[r2SCAN+rVV10] hydroxylated β-Ga2O3(010) (5.8 terminal OH/nm², 5.8 bridging OH/nm²), surface O atom (bonded to H and Ga, and to Ga of the adsorbate; donating an H bond to O; 0.5 Å below the adsorbate-free surface's top heavy atom; one of 2 alike) beside the adsorbed product of the step O-H* + O-GaMe2* → (O)2GaMe* + CH4 (earlier: GaMe3 binds at O-H and loses Me as CH4), coverage 0.73 per nm² (remark: the product may have lower forms): bonded O–H distance = 0.97 Å, bonded O–Ga distance = 1.90 Å, O(surface)-Ga(adsorbate) bond distance = 2.02 Å, H···O hydrogen-bond length (as donor) = 1.96 Å
[r2SCAN+rVV10] (101) face of alpha-cristobalite SiO2 carrying 4.9 hydroxyls per square nanometre as single silanols, O atom (in C4H12NO3Si; bonded to H and O; donating an H bond to O) of the adsorbed product of the step O-SiH2(NEt2)* + O3 → O-SiH(NEt2)(OOOH)* (earlier: SiH2(NEt2)2 binds at O-H and loses NEt2 as HNEt2), coverage 0.61 per nm² (remark: the product may have lower forms): bonded O–H distance = 0.98 Å, internuclear distance of the oxygen-oxygen bond = 1.40 Å, H···O hydrogen-bond length (as donor) = 2.01 Å, height above the topmost non-hydrogen atom of the adsorbate-free surface = 0.5 Å
[r2SCAN+rVV10] clean bixbyite In2O3(111) surface, O atom (in HO2; bonded to H and O, and to In of the surface) of reacted H2O2 (split into HO2 (on In) and H (on O)), coverage 0.56 per nm² (remark: other products may be lower): bonded O–H distance = 0.97 Å, internuclear distance of the oxygen-oxygen bond = 1.47 Å, adsorbate–surface O–In bond length = 2.37 Å, height above the topmost non-hydrogen atom of the adsorbate-free surface = 0.7 Å